DFT results

When the (100) surface plane of CaSrO4 (space group I422) (9.7 Å thick) is calculated with PBE0@PBE, the ionization energy is 5.46 eV.
We ran PBE0@PBE on the (11-20) surface plane of MgZnO2 (space group R-3m) (7.5 Å thick) and found that its ionization energy is 6.50 eV.
When the (11-20) surface plane of Ga2PSb (space group P3m1) (4.1 Å thick) is calculated with DFT (PBE), the ionization energy is 5.16 eV.
When the (100) surface plane of NbVO5 (space group Pmn2_1) (5.6 Å thick) is calculated with LAK, the ionization energy is 7.72 eV.
When the (100) surface plane of scandium oxide (Sc2O3) (space group C2/m) (22.5 Å thick) is calculated with r2SCAN meta-GGA, the ionization energy is 6.81 eV.
When a sheet of In2SeS (space group R3m) (2 layers) is calculated with HSE06@PBE (remark: doubtful), the ionization energy is 6.08 eV.
We ran rev-vdW-DF2 on a sheet of GeSb2Se2Te2 (space group R3m) (1L nanosheet) (remark: doubtful) and found that its ionization energy is 5.90 eV.
When a sheet of ScBi2SbTe6 (space group Cm) (1L nanosheet) is calculated with PBE+D3(BJ) (remark: doubtful), the ionization energy is 4.97 eV.
We ran DFT (PBEsol) on the (100) surface of InAl2SbAs2 (space group Imm2) (10.5 Å film) and found that its ionization energy is 4.92 eV.
When the (11-20) surface plane of w-boron nitride (6.4 Å thick) is calculated with HSE06@PBE, the ionization energy is 7.36 eV.
We ran HSE06@PBE on a sheet of Bi2Sb2SeS3Te2 (space group Pm) (2 ML) (remark: doubtful) and found that its ionization energy is 5.71 eV.
We ran HSE06 hybrid DFT on a (0001) film of germanium dioxide (GeO2) (roughly 10 Å in thickness, outermost O sites occupied by Se) (remark: doubtful: the step to a band edge, which was taken from another method's bands, may not hold here) and found that its ionization energy is 5.66 eV.
We ran r2SCAN meta-GGA on the (100) surface plane of Mg5ZnO6 (space group C2/m) (19.0 Å thick) and found that its ionization energy is 5.16 eV.
When a sheet of bismuth tellurochloride (BiTeCl) (space group P6_3mc) (3 ML) is calculated with HSE06@PBE (remark: doubtful), the ionization energy is 7.14 eV.
We ran HSE06@PBE on the (100) surface of CdZn2Te3 (space group I-4m2) (4.4 Å film) and found that its ionization energy is 5.74 eV.
When a sheet of SnGeHf2O6 is calculated with DFT (PBEsol) (remark: doubtful), the ionization energy is 5.91 eV.
When a sheet of Bi2InSbTe3Se3 (space group Cm) (1L nanosheet) is calculated with PBE+D3(BJ) (remark: doubtful), the ionization energy is 5.37 eV.
When a sheet of ZnCd3Se4 (space group I-42m) (5 layers) is calculated with HSE06@PBE, the ionization energy is 6.26 eV.
We ran DFT (PBEsol) on the (110) surface plane of TlAs (space group F-43m) (9.0 Å thick) and found that its ionization energy is 4.66 eV.
We ran HSE06@PBE on the (11-20) surface plane of AlGaAs2 (space group P3m1) (16.0 Å thick) and found that its ionization energy is 5.47 eV.
We ran DFT (PBE) on the (100) surface plane of hafnium oxide (HfO2) (space group P4_2/nmc) (5.4 Å thick) and found that its ionization energy is 4.58 eV.
When a sheet of AlB3N4 is calculated with RPBE, the ionization energy is 5.41 eV.
When the (010) surface plane of CdZnSe2 (space group Cm) (8.3 Å thick) is calculated with HSE06 hybrid DFT, the ionization energy is 6.39 eV.
We ran DFT-LDA on a sheet of platinum disulfide (PtS2) (space group P-3m1) (4 ML) and found that its ionization energy is 5.53 eV.